- ScAuPb (space group F-43m): PBEsol (remark: without LO-TO splitting) highest Γ-point phonon frequency 184 1/cm
- Hf2Ti2As (space group P-3m1): MACE-MPA-0 (machine-learned potential) (remark: without LO-TO splitting) highest Γ-point phonon frequency 209 1/cm
- W3N (space group P6_322): HSE06 (remark: without LO-TO splitting) highest Γ-point phonon frequency 648 1/cm
- Ti3N (space group Cmmm), same cell size and shape as Ti3O: HSE06 (remark: without LO-TO splitting) highest Γ-point phonon frequency 735 1/cm
- Zn3S2Se (space group Immm): HSE06 (remark: without LO-TO splitting) highest Γ-point phonon frequency 257 1/cm
- Rh2PtNiAl4 (space group R-3m): HISS (remark: without LO-TO splitting) highest Γ-point phonon frequency 342 1/cm
- RbCl2F (space group P4/mmm): PBEsol (remark: without LO-TO splitting) highest Γ-point phonon frequency 441 1/cm
- AlB2-type ScB2 (space group P6/mmm): PET-OMat-S (machine-learned potential) (remark: without LO-TO splitting) highest Γ-point phonon frequency 764 1/cm
- LaHfAs2 (space group R-3m): MACE-MPA-0 (machine-learned potential) (remark: without LO-TO splitting) highest Γ-point phonon frequency 194 1/cm
- InGa4P5 (space group I-4): GFN1-xTB (tight binding) (remark: without LO-TO splitting) highest Γ-point phonon frequency 349 1/cm
- ZrNbGeS6 (space group P3m1): r2SCAN+rVV10 (remark: without LO-TO splitting) highest Γ-point phonon frequency 391 1/cm
- Al3BP3As (space group Pmm2), -0.75% isotropic strain within the (001) plane: r2SCAN (remark: without LO-TO splitting) highest Γ-point phonon frequency 642 1/cm
- Sn3Si5Ge8 (space group R3m): PET-OMAD-S (machine-learned potential) (remark: without LO-TO splitting) highest Γ-point phonon frequency 379 1/cm
- CdZn4S2Se3 (space group R3m): PBEsol (remark: without LO-TO splitting) highest Γ-point phonon frequency 330 1/cm
- LiSbS (space group C2/m), at 3 GPa: PBEsol (remark: without LO-TO splitting) highest Γ-point phonon frequency 462 1/cm
- Nb4Rh4Ga2BiSb (space group I-4): B3LYP (remark: without LO-TO splitting) highest Γ-point phonon frequency 237 1/cm
- selenium (Se) (space group C2/m): PET-MAD-S 1.6+D3(BJ) (machine-learned potential) (remark: without LO-TO splitting) highest Γ-point phonon frequency 364 1/cm; vs experimental value: Se (trigonal, P3121): highest zone-centre phonon 237 cm⁻¹ (A1 mode, Raman scattering)
- TiNbMoCu (space group F-43m), -1% isotropic strain within the (001) plane: HSEsol (remark: without LO-TO splitting) highest Γ-point phonon frequency 248 1/cm
- Sn2TiS3Se3 (space group P3m1), at 2 GPa: rVV10 (remark: without LO-TO splitting) highest Γ-point phonon frequency 329 1/cm
- MgSnN2 (space group P3m1): PET-OMAD-S (machine-learned potential) (remark: without LO-TO splitting) highest Γ-point phonon frequency 657 1/cm
- Ir5Pt (space group Cmmm): PET-MAD-S 1.6 (machine-learned potential) (remark: without LO-TO splitting) highest Γ-point phonon frequency 193 1/cm
- K2Ag2TiSe4 (space group C222): MACE-MPA-0 (machine-learned potential) (remark: without LO-TO splitting) highest Γ-point phonon frequency 286 1/cm
- Hf2NbSe6 (space group R-3): HSE06+D3(BJ) (remark: without LO-TO splitting) highest Γ-point phonon frequency 265 1/cm
- Ni4PtAl5 (space group P4/mmm): PBEsol (remark: without LO-TO splitting) highest Γ-point phonon frequency 375 1/cm